DFT results

Crystal & Case & Theory & Remark & Result \\
\hline
amorphous SiO2 with 4.1 OH per nm² & reaction O-H* + Ru(dmpd)2 → O-Ru(dmpd)* + Hdmpd (Ru(dmpd)2 = bis(2,4-dimethylpentadienyl)ruthenium) at a full inhibitor layer of bis(dimethylamino)dimethylsilane (bound by SiMe2(NMe2)2 + H* → SiC4H12N* + C2H7N; 2.1 per nm²), 1.45 nm² cell & HSE06-D3(BJ)//r²SCAN+rVV10 & not checked against measurements; one patch of a glass that a learned potential made; the separated products may be too high; the slab has a lower form & reaction energy (from the separated reactants to the separated products) 1.50 eV \\
reaction Ti(CH3CH(CH3)O)4* → Ti(CH3CH(CH3)O)3(CH3C(CH3)O)* + H* on N/Ti-terminated TiN(100) & - & rev-vdW-DF2 & this method puts whole depositions too far uphill & reaction energy (each species adsorbed separately) 1.35 eV \\